formula  space group  system  theory  lattice constant a [Å]  lattice constant c [Å]  mean distance from the doped site to its 4 nearest neighbours [Å]  change in volume per atom [%]
InGa4As2Sb3  R3m  Ge substituting for Sb (site 3 of 3), 1 in 9  r2SCAN meta-GGA  4.240  52.23  2.495  -1.610
famatinite Cu3SbS4  I-42m  Mn substituting for Cu (site 1 of 2), 1 in 12  r2SCAN meta-GGA  5.414  10.77  2.392  1.850